tin diffusion along the CSL heterointerface of Cu(111) and β-phase Si3N4(0001) (9:1 coincidence cell, rotation angle 0°, Si3N4 strained by -0.3% and -0.3%) was studied in RPBE (remark: the same calculation in r2SCAN missed its lab check; an idealized interface; may depend on the cell's width), where its tin interstitial or interstitialcy migration barrier in the [-101] direction equals 1.81 eV and its tin interstitial or interstitialcy migration barrier in the [1-21] direction equals 1.81 eV.